First-principles data

A thin film exposing the (110) face of Ge1 Si1 W1 (about 9 Å thick) was studied in LDA, where its WF equals 4.73 eV.
Within LDA, the (11-20) surface of MgCd3Te4 (magnesium cadmium telluride) (space group R3m) (6.9 Å film) (remark: doubtful: it includes the strain energy of another functional's geometry) is found to have an E_surf of 0.44 J/m2.
The (100) surface of zinc metasilicate (ZnSiO3) (space group C2/m) (17.6 Å film) was studied in r2SCAN, where its ionization potential (IP) equals 6.55 eV.
Within HSE06@PBE, the (111) surface of cubic strontium fluoride (space group Fm-3m) (13.2 Å film) is found to have an ionization potential (IP) of 9.50 eV. When SrF2 (Fm-3m) is measured, the ionisation energy is 10.96 eV (printed as work function, counted from valence band top).